DFT results

According to r²SCAN ΔSCF, the (Hᵢ + Hᵢ) complex in zinc blende AlAs (F4̄3m) (charge 0, atom: As with 4 Al at 2.46 to 2.49 Å, 2.5 Å from the defect) (remark: such values missed their lab check; one k-point can split like atoms by about 0.3 eV) has an As 3d core-level shift (CLS) referenced to the ideal bulk crystal of 0.01 eV, an initial-state contribution to the As 3d core-level shift relative to the perfect crystal of 0.05 eV and a final-state contribution to the As 3d core-level shift relative to the perfect crystal of -0.04 eV.